Computed values

r2SCAN gives SrLa3MgAlO8 in Amm2 a stiffness coefficient c44 of 91.2 GPa, a stiffness coefficient c55 of 92.2 GPa and a stiffness coefficient c66 of 95.6 GPa. r2SCAN gives orthorhombic C2 Co1 Pu1 in Amm2 a stiffness coefficient c44 of 146 GPa, a stiffness coefficient c55 of 80.9 GPa and a stiffness coefficient c66 of 90.8 GPa. r2SCAN gives Mg2Pt2Ga3 in C2/m a stiffness coefficient c46 of -0.8 GPa. r2SCAN+rVV10 predicts that orthorhombic Mg1 Te2 Zn1 in Pmn2₁ has a stiffness coefficient c11 of 72.5 GPa, a stiffness coefficient c12 of 23.3 GPa, a stiffness coefficient c13 of 35.8 GPa, a stiffness coefficient c22 of 73.6 GPa, a stiffness coefficient c23 of 38.7 GPa and a stiffness coefficient c33 of 59.8 GPa. r2SCAN gives Ba2BiV3O11 in P21/c a stiffness coefficient c44 of 14.1 GPa, a stiffness coefficient c55 of 19.4 GPa, a stiffness coefficient c66 of 25.4 GPa, a stiffness coefficient c15 of 15.4 GPa, a stiffness coefficient c25 of -0.4 GPa and a stiffness coefficient c35 of -5.8 GPa. r2SCAN gives orthorhombic B4 Sc1 W1 in Immm a stiffness coefficient c11 of 634 GPa, a stiffness coefficient c12 of 79.5 GPa, a stiffness coefficient c13 of 147 GPa, a stiffness coefficient c22 of 655 GPa, a stiffness coefficient c23 of 146 GPa and a stiffness coefficient c33 of 427 GPa. r2SCAN+rVV10 predicts that monoclinic Cu2 Mo1 O7 Se1 in P2₁/c has a stiffness coefficient c11 of 66.5 GPa, a stiffness coefficient c12 of 37.0 GPa, a stiffness coefficient c13 of 48.7 GPa, a stiffness coefficient c22 of 105 GPa, a stiffness coefficient c23 of 52.6 GPa and a stiffness coefficient c33 of 190 GPa. r2SCAN gives monoclinic B6 Fe3 Y4 in C2/m a stiffness coefficient c11 of 283 GPa, a stiffness coefficient c12 of 37.7 GPa, a stiffness coefficient c13 of 39.5 GPa, a stiffness coefficient c22 of 283 GPa, a stiffness coefficient c23 of 23.1 GPa and a stiffness coefficient c33 of 184 GPa. r2SCAN+rVV10 gives orthorhombic Cu4 Ge3 O12 Si1 in Pmm2 a stiffness coefficient c44 of 26.3 GPa, a stiffness coefficient c55 of 30.4 GPa and a stiffness coefficient c66 of 40.2 GPa. r2SCAN predicts that monoclinic Cu1 N4 Na2 O12 in P2₁/c has a stiffness coefficient c46 of 1.3 GPa. r2SCAN+rVV10 gives monoclinic Ag1 Mn1 P2 S6 in C2 (remark: elastically unstable) a stiffness coefficient c44 of -2.9 GPa, a stiffness coefficient c55 of 6.2 GPa, a stiffness coefficient c66 of -1.9 GPa, a stiffness coefficient c15 of 0.9 GPa, a stiffness coefficient c25 of -2.1 GPa and a stiffness coefficient c35 of -0.4 GPa. r2SCAN predicts that Mn6Ga29 in P-1 has a stiffness coefficient c45 of 1.6 GPa, a stiffness coefficient c46 of 6.7 GPa and a stiffness coefficient c56 of 2.2 GPa. r2SCAN gives orthorhombic Al1 Ge1 Ho1 in Cmcm a stiffness coefficient c11 of 178 GPa, a stiffness coefficient c12 of 62.5 GPa, a stiffness coefficient c13 of 33.5 GPa, a stiffness coefficient c22 of 157 GPa, a stiffness coefficient c23 of 41.4 GPa and a stiffness coefficient c33 of 210 GPa. r2SCAN+U+rVV10 gives hexagonal Cl9 Cs3 V2 in P6₃/mmc a stiffness coefficient c11 of 30.9 GPa, a stiffness coefficient c12 of 12.4 GPa, a stiffness coefficient c13 of 7.5 GPa, a stiffness coefficient c33 of 32.9 GPa and a stiffness coefficient c44 of 6.4 GPa. r2SCAN predicts that monoclinic Ca3 Si2 Zn4 in C2/m has a stiffness coefficient c46 of -9.9 GPa. r2SCAN gives monoclinic O6 Se2 Ti1 in P2₁/c a stiffness coefficient c44 of 52.1 GPa, a stiffness coefficient c55 of 30.5 GPa, a stiffness coefficient c66 of 30.9 GPa, a stiffness coefficient c15 of 27.1 GPa, a stiffness coefficient c25 of 32.1 GPa and a stiffness coefficient c35 of 12.6 GPa.